When SiSe₂ (010) on a Si (100) substrate, lattice match 2 is calculated with r2SCAN+rVV10, the shortest distance across the interface is 2.42 Å and the interface dipole is -0.490 eV.

When Fm-3m Ag(100) on F-43m HfPdSn(110), fit 2 is calculated with r2SCAN+rVV10, the shortest distance across the interface is 2.66 Å and the interface dipole is -0.00648 eV.